First-principles data

Si(110):H (1 H per top Si), etch step (*Si)(*SiH)2Si• + NF3(g) → (*Si)(*SiH)2SiF + NF2(g) (the dangling bond taking F from NF3), in-plane cell area of 1.25 nm² | r2SCAN+rVV10 (remark: its k-points omit Γ, so the gap may be too wide) | E_HOMO (slab, before reaction, vs. vacuum): -5.07 eV | pre-reaction lowest unoccupied energy level of the slab with respect to vacuum: -3.87 eV | slab HOMO energy vs. vacuum after reaction, with any gas-phase product removed: -5.45 eV
a-SiO2 with a surface fluorine concentration of 4.1 at./nm², etch step (*O)2SiF2 + ClF3(g) → (*O)SiF3 + *OClF2 (ClF3 breaking the Si-O back bond), Si center, neighbors before reaction F (1.56 Å), F (1.58 Å), O (1.60 Å) and O (1.61 Å), scission of the 1.61 Å bond, 1.45 nm² cell | r2SCAN+rVV10 (remark: one edge is a state of the slab's back; one patch of a glass that a learned potential made; one site of one small amorphous model; the surface is metastable, as it has a lower form) | E_HOMO (slab, before reaction, vs. vacuum): -8.85 eV | pre-reaction lowest unoccupied energy level of the slab with respect to vacuum: -2.36 eV
amorphous Si3N4 with 4.3 NH2 and 4.3 NH per nm², etch step (*N)Si(OH)3 + H2O(g) + H2O(g) → *NH + H2O(g) + Si(OH)4(g) (H2O breaking the last Si-N back bond, with a second H2O as the proton's relay; once the site has reacted with 2 H2O), at the Si that starts bonded to O at 1.62, O at 1.64, O at 1.64 and N at 1.75 Å, whose 1.75 Å bond breaks, 1.16 nm² cell | r2SCAN+rVV10 (remark: its edge-sharing tetrahedra may be unusually reactive; one patch of a glass that a learned potential made; one site of one small amorphous model; the surface is metastable, as it has a lower form) | slab HOMO energy vs. vacuum after reaction, with any gas-phase product removed: -4.65 eV | slab LUMO energy vs. vacuum after reaction, with any gas-phase product removed: -0.78 eV | change in outward dipole moment per cell after the reaction step and removal of any gaseous product, relative to the surface before the step: 0.43 e Å
hydroxylated α-Al2O3(0001) surface bearing 15.3 bridging OH per nm², reaction O-H* + Al(iBu)3 → O-Al(iBu)2* + isobutane (first ligand exchange), simulation cell of area 1.37 nm² | r2SCAN+rVV10 | slab HOMO energy vs. vacuum after reaction (any gas-phase product removed): -5.53 eV | energy of the slab's lowest unoccupied state relative to the vacuum level after reaction and removal of any gas-phase product: -1.01 eV | change in outward dipole moment per cell from the pre-reaction to the post-reaction surface (any gaseous product removed): -0.48 e Å